1. ordered GaSe₀.₇₅S₀.₂₅ in #187: GW (G0W0 from r²SCAN) computed largest energy gap near the Fermi level 2.011 eV, computed highest occupied to lowest unoccupied eigenvalue gap 2.011 eV
2. TiSe3 in P21/m: SevenNet-l3i5 (machine-learned potential) (remark: doubtful: it includes the strain energy of another functional's geometry) enthalpy of formation -0.82 eV/atom
3. BaGa5 in P6/mmm, (11-20) surface, 9.1 Å film: BEEF-vdW vacuum work function 3.39 eV
4. MgGeNb₂O₈ in #8, neutral V_O center (site 2 of 8), 36-atom supercell, referenced to the pure elements: HSE06 E_form 5.27 eV
5. BaNiO₂, thin film exposing the (100) face, slab thickness of about 14 Å: HSE06 computed E_gap 1.54 eV
6. Hf6IrPt in Pm-3: PBEsol computed E_gap 0.00 eV
7. ScZrIrAg in #216, neutral Sc_Ag center, 32-atom supercell, referenced to the pure elements: MACE-MPA-0 (machine-learned potential) E_form 0.49 eV
8. HfW₂C₂ in #166, neutral Wᵢ center, 35-atom supercell, referenced to the pure elements: PBEsol E_form 7.00 eV
9. YScSi in #139, (100) face, t_film = 8.3 Å: SevenNet-l3i5 (machine-learned potential) surface formation energy 1.01 J m⁻²
10. Ag₃BiSe₄ in #31, neutral V_Se center (site 1 of 3), 32-atom supercell, referenced to the pure elements: HSE06 (remark: doubtful: it includes the strain energy of another functional's geometry) E_form 0.28 eV
11. W₂TiMoTe₈ in #187: rev-vdW-DF2 density of electronic states g(E) within roughly 0.4 eV on either side of the Fermi level 0.247 states/eV per atom
12. Cd6Sn2S4Te3Se in Fmm2: r²SCAN enthalpy of formation -0.49 eV/atom
13. CrCo₂Ge in #225, (110) face, t_film = 8.0 Å: WC magnetic moment 0.69 μB/atom
14. CrB-type NbB, (100) face, t_film = 6.6 Å: r²SCAN+D3(BJ)-ATM vacuum work function 4.09 eV; vs measured: NbB (Cmcm): work function = 3.61 eV (298 K)
15. Zr4NbN4 in I4/m, (100) surface, 7.1 Å film: PET-MAD-S 1.6 (machine-learned potential) surface formation energy 2.34 J m⁻²
16. Sc₂TiNbGe₂ in #115: LDA density of electronic states g(E) within roughly 0.2 eV on either side of the Fermi level 0.875 states/eV per atom
17. PtSSe in #164, Ga_Pt center, 1/8 substitution: rev-vdW-DF2 substitutional energy -0.32 eV
18. PdAl₅ in #140, neutral Nᵢ center, Al-rich environment, 48 atoms per supercell: SevenNet-0 (machine-learned potential) E_form -0.92 eV
19. anti-CdI2-type Ti₂O, N_O center, 5.56% N-doped: r²SCAN density of electronic states g(E) within roughly 0.4 eV on either side of the Fermi level 0.362 states/eV per atom
20. AgSnMnTe₃ in #11, (010) face, t_film = 8.1 Å: PBEsol vacuum work function 4.78 eV
21. TiFeCuAl in F-43m, neutral Cu-on-Fe antisite, 32-atom cell: r²SCAN avg. 1NN radial relaxation around the defect (+ outward, − inward) 0.037 Å, max. displacement of host atoms 0.057 Å
22. BaNiSb in P213, (001) surface, 10.2 Å film: HSE06 computed E_gap 0.00 eV
23. Sr2PdAg in Fm-3m, (110) surface, 5.3 Å film: mTASK (remark: doubtful) density of electronic states g(E) within roughly 0.2 eV on either side of the Fermi level 0.486 states/eV per atom
24. SrCa₂LaRu in #123, neutral La_Ru center, periodic cell with 30 atoms: r²SCAN avg. 1NN radial relaxation around the defect (+ outward, − inward) 0.228 Å, max. displacement of host atoms 0.319 Å